Calculated properties

Ba<sub>2</sub>InF<sub>7</sub> [No. 127] by r2SCAN → volume 19.0 Å^3/atom
Ba<sub>2</sub>AlIO<sub>6</sub> [No. 225] by r2SCAN → volume 13.4 Å^3/atom
Cu3RuO4 [C2/m] by r2SCAN → volume 11.8 Å^3/atom
Ir2WTe6 [P-1] by r2SCAN+rVV10 → volume 25.7 Å^3/atom